Simulation summary

formula & space group & method & theoretical band gap [eV] \\
\hline
Hf2GeN4 & I-42d & hybrid DFT (HSE06) & 2.77 \\